Computed values

compound & case & theory & remark & ¹¹⁵In C_Q [MHz] \\
\hline
reduced-density amorphous InGaZnO4 (ρ = 4.75 g cm⁻³) & In atom (bonded to 5 O at 2.09 to 2.16 Å), undefected host, quenched structure no. 5 & HSE06 on r2SCAN geometries & such values missed their lab check, which had only other elements; a learned potential made the glass & 346 \\